Computed values

crystal, symmetry, case, functional, volume [Å3/atom]
trigonal Ta2WSiC4, P3m1, -, OFR2, 12.8
NiCuAg3, Cm, at 4 GPa, AM05, 14.1
Nb2GaC, R3m, -, rev-vdW-DF2, 14.5
orthorhombic Ba4SbBr5, Immm, -, vdW-DF-cx, 41.3
tetragonal Ta2PdAu3, P4mm, -, OFR2, 16.6
CaLa3Pd2Zn4, C2, -, DFT (r2SCAN), 22.7
rhombohedral LaTiAs2, R-3m, -, MACE-MPA-0 (machine-learned potential), 22.6
cubic MgZrPdAl, F-43m, -, MS2, 17.7